DFT results

| crystal | space group | case | functional | shortest bond length of Mg at the dislocation core in the 0 charge state [Å] | Löwdin atomic charge of Mg at the dislocation core (defect charge state 0) [e] | distance of the lowest-energy site from the dislocation core centre, charge state 0 [Å] | percentage excess in Voronoi volume, in the pristine core, at its preferred site in charge state 0 [%] |
|---|---|---|---|---|---|---|---|
| AlN | P63mc | interstitial Mg at the threading edge (a-type) dislocation, Burgers vector 1/3⟨11-20⟩, line along [0001], glide plane (1-100), core structure: 4 ring, one defect per 10.0 Å of line | r2SCAN meta-GGA | 2.02 | 1.62 | 2.5 | 9.2 |